compound & space group & system & functional & result \\
\hline
WS₂ & P6₃/mmc, #194 & uniaxial strain ∥ [112̄0]: +2% & DFT-LDA & lowest optical phonon at the zone centre (negative if imaginary) 27.48 cm⁻¹ \\
InGaAsP & Cm, #8 & - & HSE03 & calculated band gap 0.80 eV \\
Ca2HfSnO6 & I4mm & at 6 GPa & DFT (PBEsol) & lattice constant a 5.640 Å; lattice constant c 8.127 Å; density 6.081 g/cm³; mean distance to the nearest neighbour 2.081 Å; mean distance from the Ca site to its 4 nearest neighbours 2.462 Å \\
Na2MgZnAs2 & P-4m2 & -1% biaxial strain in the (001) plane & PET-MAD-S 1.6 (machine-learned potential) & energy relative to the unstrained cell 1.217 meV/atom; mean in-plane stress, positive in tension -0.940 GPa \\
Rb₂Co₆O₇ & Pnnm, #58 & - & PBE+U & lattice constant a 10.90 Å; lattice constant b 11.13 Å; lattice constant c 3.432 Å \\
CaSe & Fm-3m & on the lattice of PbSe & DFT-LDA & mean electron mass 0.41 m_e \\
Sn₄S₂SeTe & Pm, #6 & -0.5% isotropic strain within the (100) plane & rev-vdW-DF2 & lattice constant a 4.628 Å; lattice constant b 4.140 Å; lattice constant c 11.54 Å; density 5.597 g/cm³; mean distance to the nearest neighbour 2.707 Å; shortest distance from S to its first shell of neighbours 2.619 Å \\
AlNbTe4 & I222 & +6.75% shear strain between [010] and [001] & optB88-vdW & energy relative to the unstrained cell 4.011 meV/atom; shear stress 0.531 GPa \\